First-principles data

Q: What does DFT (LDA) give for a sheet of PdCuBr6 in C2/m (1 layer)?
A: The N(E) within ~0.2 eV of E$_{F}$ is 0.920 states/eV per atom and the largest atomic spin magnetic moment is 0.000 μB.

Task: estimate the DFT (r2SCAN) result for the (10-10) facet of TiPo in P6$_{3}$/mmc (9.7-Å-thick slab).
Answer: N(E) within ~0.2 eV of E$_{F}$ 0.990 states/eV per atom

Q: What does SG4 give for the (010) surface of InGaAs2 in Amm2 (8.2 Å film)?
A: The N(E) within ~0.2 eV of E$_{F}$ is 0.383 states/eV per atom.

Q: What does DFT (r2SCAN) give for a film, in (001) orientation, of CaNiIn$_{2}$ (approximately 8 Å thick)?
A: The N(E) within ~0.2 eV of E$_{F}$ is 0.689 states/eV per atom.

Task: estimate the hybrid DFT (HSE06) result for the (11-20) facet of Rh$_{3}$Cu in P-6m2 (6.7-Å-thick slab).
Answer: N(E) within ~0.2 eV of E$_{F}$ 0.991 states/eV per atom

Task: estimate the DFT (LDA) result for the (0001) facet of Fe$_{2}$Co$_{2}$Ge in R-3m (4.1-Å-thick slab).
Answer: N(E) within ~0.2 eV of E$_{F}$ 0.852 states/eV per atom, spin polarization near E$_{F}$ -12.57 % and largest atomic spin magnetic moment 2.846 μB

Q: What does hybrid DFT (HSE06) give for the (11-20) facet of HfTi$_{2}$C$_{2}$N in P3m1 (9.3-Å-thick slab)?
A: The N(E) within ~0.2 eV of E$_{F}$ is 0.246 states/eV per atom.

Task: estimate the DFT (r2SCAN) result for the (110) facet of Ta$_{4}$Ru$_{3}$Al in P4/mmm (4.2-Å-thick slab).
Answer: N(E) within ~0.2 eV of E$_{F}$ 0.922 states/eV per atom

Q: What does DFT (r2SCAN) give for Mo$_{3}$N$_{2}$ in R-3m?
A: The N(E) within ~0.2 eV of E$_{F}$ is 0.515 states/eV per atom.

Task: estimate the r²SCAN+SOC result for MgCe$_{2}$Cu$_{2}$ in P4/mbm.
Answer: N(E) within ~0.2 eV of E$_{F}$ 1.357 states/eV per atom, largest atomic spin magnetic moment 0.854 μB and maximum absolute local orbital moment 0.219 μB

Task: estimate the DFT-PBEsol result for the (10-10) surface of TiCoGe in P63mc (10.3 Å film).
Answer: N(E) within ~0.2 eV of E$_{F}$ 1.094 states/eV per atom

Q: What does DFT (r2SCAN) give for the (010) facet of NiSbO$_{2}$ in C222$_{1}$ (8.4-Å-thick slab)?
A: The N(E) within ~0.2 eV of E$_{F}$ is 0.205 states/eV per atom, the spin polarization near E$_{F}$ is -14.77 % and the largest atomic spin magnetic moment is 1.071 μB.